crystal  space group  case  theory  remark  result
zinc-blende Ge₀.₅Si₀.₅  -  point defect Liᵢ  a hydrogen-like model (on r2SCAN's band mass)  a hydrogen-like estimate  defect's donor level by HSE06, below the conduction-band bottom 0.02 eV; defect's deepest level by HSE06, from the nearer band edge 0.02 eV
wurtzite GaN  -  point defect Zr_Ga  a hydrogen-like model (on r2SCAN's band mass)  a hydrogen-like estimate  defect's donor level by HSE06, below the conduction-band bottom 0.03 eV; defect's deepest level by HSE06, from the nearer band edge 0.03 eV
Mg2CdSeS2  Cmc21  N on S's site  the study of a defect in HSE06 (with r2SCAN+rVV10's lattice and size correction)  -  defect's donor level by HSE06, below the conduction-band bottom 2.57 eV; defect's acceptor level by HSE06, above the valence-band top 0.88 eV; defect's deepest level by HSE06, from the nearer band edge 0.88 eV
Mg₂Ga₂SeS₄  P3̄m1  point defect W_Ga  the study of a defect in HSE06 (on r2SCAN+rVV10's structures)  -  defect's donor level by HSE06, below the conduction-band bottom 1.11 eV; defect's deepest level by HSE06, from the nearer band edge 0.23 eV
Cd₂SnGeAs₄  I4̄  point defect Hᵢ  a hydrogen-like model (on r2SCAN+rVV10's band mass)  a hydrogen-like estimate  defect's donor level by HSE06, below the conduction-band bottom 0.00 eV; defect's deepest level by HSE06, from the nearer band edge 0.00 eV
Y₃BiS₆  P2₁/m  point defect Ti_Y  the study of a defect in HSE06 (with r2SCAN's lattice and size correction)  -  defect's donor level by HSE06, below the conduction-band bottom 1.14 eV; defect's acceptor level by HSE06, above the valence-band top 2.19 eV; defect's deepest level by HSE06, from the nearer band edge 1.14 eV
BiInTe₃  P2₁/m  point defect Mo_Bi  the study of a defect in HSE06 (with r2SCAN+rVV10's lattice and size correction)  -  defect's donor level by HSE06, below the conduction-band bottom 0.27 eV; defect's deepest level by HSE06, from the nearer band edge 0.27 eV
ZrSnO₃  R3̄  point defect Fe_Sn  the study of a defect in HSE06 (with r2SCAN+rVV10's lattice and size correction)  -  defect's donor level by HSE06, below the conduction-band bottom 2.88 eV; defect's acceptor level by HSE06, above the valence-band top 2.70 eV; defect's deepest level by HSE06, from the nearer band edge 0.28 eV